Computed values

- YNbO₄ [P4/nbm]: MACE-MPA-0 (machine-learned potential) energy of formation -3.25 eV/atom
- HfZr3Si4S4 [I4mm]: PBEsol energy of formation -1.33 eV/atom
- GeHf₃O₈ [Amm2]: LAK (remark: doubtful: it includes the strain energy of another functional's geometry) energy of formation -3.36 eV/atom
- Ni3PbSn [R-3m]: PBE energy of formation -0.06 eV/atom
- Ag₃PS₄ [Pmn2₁]: PBEsol energy of formation -0.20 eV/atom
- laurite (RuS₂): MACE-MPA-0 (machine-learned potential) (remark: doubtful: it includes the strain energy of another functional's geometry) energy of formation -0.53 eV/atom; vs experimental value: formation enthalpy -47 kcal/mol (298 K)
- ZrMoS₅ [I4mm]: PBEsol energy of formation -0.46 eV/atom
- Ga₂AlN₃ [Cm]: PBEsol+D3(BJ) (remark: doubtful: it includes the strain energy of another functional's geometry) energy of formation -0.88 eV/atom